{"formula": "(110) LiCl surface", "sg": "F-43m", "case": "11.5-Å-thick slab", "xc": "PBEsol", "surface energy [J/m²]": 0.24}
{"formula": "(10-10) Ru5Rh surface", "sg": "R32", "case": "6.7-Å-thick slab", "xc": "HISS", "remark": "doubtful: it includes the strain energy of another functional's geometry", "surface energy [J/m²]": 3.69}